DFT (LDA) predicts that Ta4GeC3 [P-43m] (+1.5% axial strain in the [001] direction) has a volume per atom of 15.6 Å^3/atom. MACE-MPA-0 (machine-learned potential) predicts that Mg2CdCu3O6 [R32] has a lowest zone-center optical phonon frequency (negative if imaginary) of -94.84 cm⁻¹.